With ωB97M-V/SMD//B3LYP-D4 with 12 explicit outer waters, we obtain for aqueous [Pb(C2H3N3)2(H2O)3]²⁺ (roughly square pyramidal, singlet, ligand bound by 2 ring N, protonated at ring N ×2; ligand, in any protonation state: 1,2,4-triazole) a summed IAO partial charge of the outer waters of 0.25 e. With ωB97M-V/SMD//B3LYP-D4 with 12 explicit outer waters, we obtain for [Ru(HO2)2(H2O)4]²⁺(aq) (octahedral, triplet, ligand bound by 2 O, protonated at O ×2; ligand, in any protonation state: peroxide) (remark: a ligand is largely a radical, so the oxidation state is only formal) a summed IAO partial charge of the outer waters of 0.86 e. With ωB97M-V/SMD//B3LYP-D4 with 12 explicit outer waters, we obtain for [Sn(C2O4)2]²⁻(aq) (seesaw, singlet, ligand bound by 4 carboxyl O; ligand, in any protonation state: oxalate) a summed IAO partial charge of the outer waters of -0.40 e. With ωB97M-V/SMD//B3LYP-D4 with 12 explicit outer waters, we obtain for [Ce(C3H2O4)(OH)(H2O)4]+ in water (pentagonal bipyramidal, singlet, ligand bound by 2 carboxyl O; ligand, in any protonation state: malonate) a summed IAO partial charge of the outer waters of 0.45 e.